Q: What does N12 give for Li substituting for Cd in chalcopyrite CdGeAs2 (I-42d) (1 in 8)?
A: The theoretical energy gap between occupied and unoccupied states is 0.000 eV.

Task: estimate the LC-ωPBE result for a neutral C vacancy in MgB2C2 (Pnnm) (60-atom cell).
Answer: theoretical energy gap between occupied and unoccupied states 3.896 eV

Q: What does LDA give for As4 Ga3 In5 Sb4 (P1)?
A: The theoretical energy gap between occupied and unoccupied states is 0.000 eV.

Q: What does HSE06 give for Ag3AsS4 (Pmn21)?
A: The theoretical energy gap between occupied and unoccupied states is 1.651 eV.

Q: What does r²SCAN+D3(BJ) give for Cd1 Hg3 Se4 (Pmn2₁)?
A: The theoretical energy gap between occupied and unoccupied states is 0.000 eV.

Task: estimate the optPBE-vdW result for O_S in Ag2 In2 S1 Se3 (C2) (1/4 substitution).
Answer: theoretical energy gap between occupied and unoccupied states 0.030 eV

Task: estimate the sX-LDA result for F4 H4 O2 Rb1 V1 (C2/c).
Answer: theoretical energy gap between occupied and unoccupied states 5.047 eV and maximum local spin moment 1.937 Bohr magnetons

Task: estimate the LDA result for Sn_Ga (site 2 of 2) in Ga2 Mn1 S2 Se2 (P1) (1/10 substitution).
Answer: theoretical energy gap between occupied and unoccupied states 0.370 eV

Task: estimate the r²SCAN+rVV10 result for neutral V_Ca in double perovskite Ca₂FeSbO₆ (40 atoms per supercell) (remark: not the ground state).
Answer: theoretical energy gap between occupied and unoccupied states 0.397 eV

Q: What does HSE06+D3(BJ) give for Sb_S in 1T-platinum disulfide (P3̄m1) (1/18 substitution)?
A: The theoretical energy gap between occupied and unoccupied states is 0.000 eV.

Task: estimate the r²SCAN+rVV10 result for neutral V_In (site 2 of 2) in As2 Ga1 In1 (R3) (32 atoms per supercell).
Answer: theoretical energy gap between occupied and unoccupied states 0.000 eV

Q: What does AM05 give for Ca_Ga in gallium antimonide-I (1/16 substitution)?
A: The theoretical energy gap between occupied and unoccupied states is 0.000 eV.